Calculated properties

With DFT-HSE06, we obtain for Y2Li2In in P4/mbm (remark: doubtful) a density of states N(E) averaged over approximately EF ± 0.2 eV of 0.749 states/eV per atom. Calculations on Al4MgY in F-43m with mBEEF yield a density of states N(E) averaged over approximately EF ± 0.2 eV of 0.626 states/eV per atom. With DFT-HSE06, we obtain for SnIn3Ag12 in P4/mmm a density of states N(E) averaged over approximately EF ± 0.4 eV of 0.255 states/eV per atom. Calculations on Ti2ZrHfS4Se4 in C2/m (P = 3 GPa) with GFN1-xTB (tight binding) (remark: doubtful: it relaxed to a cell whose proportions differ from the given one's by over 8%) yield a volume of 19.4 Å³ per atom. With DFT-r2SCAN, we obtain for AlTi3Zr3Hf in P3m1 a calculated density of 6.463 g cm⁻³, an average nearest-neighbour interatomic distance of 2.935 angstrom, a lattice constant a of 6.144 angstrom, a length of lattice vector c of 9.788 angstrom and a mean distance d_avg of the 12 nearest atoms from the Al site of 3.036 angstrom. Calculations on Sn4NiAuPd4 in Pm with DFT-PBEsol (remark: without LO-TO splitting) yield a highest-frequency Γ mode without LO–TO splitting of 238 1/cm. Calculations on InCuPd4 in F-43m with DFT-r2SCAN yield a density of states N(E) averaged over approximately EF ± 0.2 eV of 0.569 states/eV per atom. With DFT (LDA), we obtain for Li8Ag in I4/mmm (remark: doubtful: it includes the strain energy of another functional's geometry) a formation enthalpy of -0.06 eV per atom. Calculations on Al3Ni2 in I4/mmm with MACE-MPA-0 (machine-learned potential) yield an arithmetic mean of the Voigt and Reuss shear moduli of 42.78 GPa, an E_VRH of 117.3 GPa, an elastic modulus C11 of 163.4 GPa, an elastic modulus C12 of 151.6 GPa, an elastic modulus C13 of 135.2 GPa and an elastic modulus C33 of 200.7 GPa. In experiments on Al3Ni2 (P-3m1), the Young's modulus is 224 GPa. With DFT-r2SCAN, we obtain for BiAuEu in P6_3/mmc (with the lattice vectors of EuCuBi) a theoretical band gap Eg of 0.00 eV. With DFT-PBEsol, we obtain for TaCd2N3 in C2/m a formation enthalpy of -0.18 eV per atom. With r2SCAN0, we obtain for CdMgS2 in P4/mmm (P = 6 GPa) a volume of 17.8 Å³ per atom. With SevenNet-0 (machine-learned potential), we obtain for Ni2Co4Fe in R3m a lowest ω_opt(Γ) (< 0 if imaginary) of 46.13 1/cm. With DFT-HSE06, we obtain for SnZn3Ir4 in I4/mmm an incompressibility of 227 GPa. With DFT-r2SCAN, we obtain for Hf3ZrN4O2 in Amm2 a formation enthalpy of -2.50 eV per atom. Calculations on C9H9ClO3 in P2_1 (P = 2 GPa) with r2SCAN+D3(BJ) (remark: doubtful: two programs disagree under rVV10) yield a direction-averaged hole mass mh (harmonic mean) of 2.040 m_e.